Simulation summary

We ran DFT (PBEsol) on the band of the bend of OH bonded to Si (the highest in wavenumber of 3 such; one mode per cell) at the reacting site after the step O-H* + SiH3(NiPr2) → O-SiH3* + HNiPr2 on a-SiO2 surface at a coverage of 4.1 OH/nm² (cell area 1.5 nm²) (remark: not checked against measurements; one small patch, and a learned potential made the glass; the product may have lower forms; rough, from few k-points) and found that its IR band intensity per simulation cell (sum over both field directions parallel to the surface) is 180 km/mol.